{"compound": "Ru (0001), bare", "system": "(benzene)(1,3-cyclohexadiene)ruthenium adsorbed on a full inhibitor layer of acetic acid (bound by AcOH → C2H3O2* + ½ H2; 7.6 per nm²), less one molecule per cell,, 1.57 nm² cell", "method": "transition-state theory on r²SCAN+rVV10", "remark": "not checked against measurements; with estimated vibrations", "150 °C rate constant for desorption as the intact molecule, as log10(k/s⁻¹)": 12.9}